compound & space group & system & method & result \\
\hline
Hf$_{2}$YN$_{3}$ & P6$_{3}$/mmc & spin-orbit: if heavy & the Boltzmann equation for a metal (on r2SCAN's electron-phonon coupling, with PBEsol's spin-orbit correction) & phonon-limited resistivity at 300 K in r2SCAN, with any correction for spin-orbit coupling 24.14 μΩ cm; phonon-limited resistivity at 300 K along the best direction in r2SCAN, with any correction for spin-orbit coupling 17.90 μΩ cm; ratio of the highest to the lowest resistivity by direction in r2SCAN, with any correction for spin-orbit coupling 1.63; mean free path of electrons at 300 K in r2SCAN, with any correction for spin-orbit coupling 7.4 nm; Drude lifetime of the electrons at 300 K in r2SCAN, with any correction for spin-orbit coupling 9.0 fs; resistivity at 300 K of a square wire 8 nm wide in r2SCAN, with any correction for spin-orbit coupling 28.3 μΩ cm \\
V$_{2}$B$_{3}$ & Cmcm & spin-orbit: if heavy & phonons alone in r2SCAN, at 300 K & phonon-limited resistivity at 300 K in r2SCAN, with any correction for spin-orbit coupling 12.99 μΩ cm; mean free path of electrons at 300 K in r2SCAN, with any correction for spin-orbit coupling 8.6 nm \\
Mo$_{3}$Nb$_{3}$Ge$_{2}$ & R32 & spin-orbit: if heavy & phonons alone in r2SCAN, at 300 K & phonon-limited resistivity at 300 K in r2SCAN, with any correction for spin-orbit coupling 50.22 μΩ cm; mean free path of electrons at 300 K in r2SCAN, with any correction for spin-orbit coupling 4.2 nm \\
titanium aluminum carbide 312 MAX phase & - & spin-orbit: if heavy & phonons alone in r2SCAN, at 300 K & phonon-limited resistivity at 300 K in r2SCAN, with any correction for spin-orbit coupling 16.92 μΩ cm; mean free path of electrons at 300 K in r2SCAN, with any correction for spin-orbit coupling 12.2 nm \\
AlZr$_{3}$C & P4/mbm & spin-orbit: if heavy & phonons alone in r2SCAN, at 300 K & phonon-limited resistivity at 300 K in r2SCAN, with any correction for spin-orbit coupling 37.86 μΩ cm; mean free path of electrons at 300 K in r2SCAN, with any correction for spin-orbit coupling 6.2 nm \\
InZn & Cmcm & spin-orbit: if heavy & phonons alone in r2SCAN, at 300 K & phonon-limited resistivity at 300 K in r2SCAN, with any correction for spin-orbit coupling 10.31 μΩ cm; mean free path of electrons at 300 K in r2SCAN, with any correction for spin-orbit coupling 9.5 nm \\
ScLiSi$_{2}$ & Pnma & spin-orbit: if heavy & phonons alone in r2SCAN, at 300 K & phonon-limited resistivity at 300 K in r2SCAN, with any correction for spin-orbit coupling 58.34 μΩ cm; mean free path of electrons at 300 K in r2SCAN, with any correction for spin-orbit coupling 3.8 nm \\
ScNb2B6 & P6/mmm & spin-orbit: if heavy & phonons alone in r2SCAN, at 300 K & phonon-limited resistivity at 300 K in r2SCAN, with any correction for spin-orbit coupling 9.29 μΩ cm; mean free path of electrons at 300 K in r2SCAN, with any correction for spin-orbit coupling 14.3 nm \\